First-principles data

| crystal | functional | remark | hop frequency per pathway in the easiest direction at 100 °C [s⁻¹] | hop frequency per pathway in the easiest direction at 250 °C [s⁻¹] | hop frequency per pathway in the easiest direction at 400 °C [s⁻¹] |
|---|---|---|---|---|---|
| Zr/Al(111) (single adatom) | transition-state theory on RPBE with r²SCAN+rVV10's prefactor | the same calculation in r2SCAN+rVV10 missed its lab check on barriers; only a scale, as the barrier is under 3 kT | 9.9e+10 | 2.2e+11 | 3.4e+11 |